Calculations on an F atom (in CF2; bonded to C; one of 2 alike) of reacted CF2 (turned into CHF2O (with OH from the slab, on Si)) on silanol-terminated α-quartz SiO2(0001) slab (geminal SiOH: 9.7 nm⁻²) (surface coverage 0.70 nm⁻²) with r²SCAN ΔSCF on r²SCAN+rVV10 geometries (remark: its lab check passed, but had no case like this; other products may be lower) yield a F 1s binding energy (referenced to the vacuum level of the adsorbate-free surface, calibrated to one measured line) of 692.38 eV. Calculations on an F atom (in F3Si; bonded to Si; one of 3 alike) of reacted SiF4 (split into F3Si (on Co) and F (on Si)) on CoSi2(111) without adsorbates, its outer trilayer consisting of one Co plane between two Si planes (surface coverage 0.91 nm⁻²) with RPBE ΔSCF on r²SCAN+rVV10 geometries (remark: its lab check passed, but had no case like this; other products may be lower) yield a F 1s binding energy (referenced to the Fermi level, calibrated to one measured line) of 685.03 eV. With RPBE ΔSCF on r²SCAN+rVV10 geometries, we obtain for an F atom (bonded to 3 Mo of the surface) of reacted HF (split into F (on Mo) and H (on Mo)) on bare Mo(110) slab (surface coverage 0.89 nm⁻²) (remark: its lab check passed, but had no case like this; other products may be lower) a F 1s binding energy (referenced to the Fermi level, calibrated to one measured line) of 684.58 eV. Calculations on an F atom (in C5H3F6O2; bonded to C; one of 6 alike) of reacted hexafluoroacetylacetone (enol) (turned into C5H3F6O2 (with H from the slab, on Si)) on Si(100)-(2×1), with one H on each dimer atom (coverage 0.85 per nm²) with r²SCAN ΔSCF on r²SCAN+rVV10 geometries (remark: its lab check passed, but had no case like this; other products may be lower) yield a F 1s binding energy (referenced to the vacuum level of the adsorbate-free surface, calibrated to one measured line) of 692.78 eV. With r²SCAN ΔSCF on r²SCAN+rVV10 geometries, we obtain for an F atom (bonded to Ti of the surface) of reacted hexafluorobutadiene (split into C4F5 (on Ti) and F (on Ti)) on clean (100)-oriented TiN surface (surface coverage 0.86 nm⁻²) (remark: its lab check passed, but had no case like this; other products may be lower) a F 1s binding energy (referenced to the Fermi level, calibrated to one measured line) of 683.94 eV. With PBEsol ΔSCF on r²SCAN+rVV10 geometries, we obtain for an F atom (in C4F6; bonded to C; F-C 1.29 Å; one of 2 alike) of reacted octafluorocyclobutane (split into C4F6 (on Ta) and 2 × F (on Ta)) on bare cubic TaN(100), distorted (coverage 0.65 per nm²) (remark: its lab check passed, but had no case like this; the thin slab distorts; the surface is metastable, as it has a lower form; the slab is probably too thin, so it may be 0.4 eV off; other products may be lower) a F 1s binding energy (referenced to the Fermi level, calibrated to one measured line) of 689.02 eV. Calculations on an F atom (bonded to Mo, and to Ru of the surface; F-Mo 1.98 Å, F-surface Ru 2.15 Å; one of 3 alike) of intact adsorbed MoF6 on bare Ru(0001) slab (surface coverage 0.99 nm⁻²) with r²SCAN ΔSCF on r²SCAN+rVV10 geometries (remark: its lab check passed, but had no case like this; at best metastable, as a reacted form is lower) yield a F 1s binding energy (referenced to the Fermi level, calibrated to one measured line) of 683.95 eV. Calculations on an F atom (bonded to Al of the surface; 2.3 Å above the adsorbate-free surface's top heavy atom) of reacted WF6 (split into F4W (on Al and O) and 2 × F (on Al)) on clean α-Al2O3(0001) slab (surface coverage 0.73 nm⁻²) with PBEsol ΔSCF on r²SCAN+rVV10 geometries (remark: its lab check passed, but had no case like this; other products may be lower) yield a F 1s binding energy (referenced to the vacuum level of the adsorbate-free surface, calibrated to one measured line) of 689.40 eV. Calculations on an F atom (bonded to Si of the surface) of reacted HF (split into F (on Si) and H (on Si)) on pristine NiSi(010) in the Pnma setting with b as the smallest lattice parameter (surface coverage 0.89 nm⁻²) with r²SCAN ΔSCF on r²SCAN+rVV10 geometries (remark: its lab check passed, but had no case like this; the thin slab distorts; the surface is metastable, as it has a lower form; other products may be lower) yield a F 1s binding energy (referenced to the Fermi level, calibrated to one measured line) of 685.06 eV. Calculations on an F atom (bonded to Mo; F-Mo 1.86 Å) of intact adsorbed MoF6 on bare Cu(111) slab (surface coverage 1.14 nm⁻²) with RPBE ΔSCF on r²SCAN+rVV10 geometries (remark: its lab check passed, but had no case like this; a charge-transfer final state, so the main line may lie higher) yield a F 1s binding energy (referenced to the Fermi level, calibrated to one measured line) of 683.10 eV. With HSE06 ΔSCF on r²SCAN+rVV10 geometries, we obtain for an F atom (bonded to Xe, and to In of the surface) of intact adsorbed XeF2 on clean a-InGaZnO4 slab (surface coverage 0.86 nm⁻²) (remark: its lab check passed, but had no case like this; one small patch, and a learned potential made the glass; at best metastable, as a reacted form is lower; less sure, as electrons probably drifted into a level that the hole pulls down) a F 1s binding energy (referenced to the vacuum level of the adsorbate-free surface, calibrated to one measured line) of 691.20 eV. With HSE06 ΔSCF on r²SCAN+rVV10 geometries, we obtain for an F atom (in F5W; bonded to W, and to 2 Hf of the surface) of reacted WF6 (split into F5OW (with O from the slab, on Hf) and F (on Hf)) on clean m-HfO2(001) (surface coverage 0.95 nm⁻²) (remark: its lab check passed, but had no case like this; the surface is metastable, as it has a lower form; other products may be lower) a F 1s binding energy (referenced to the vacuum level of the adsorbate-free surface, calibrated to one measured line) of 692.49 eV.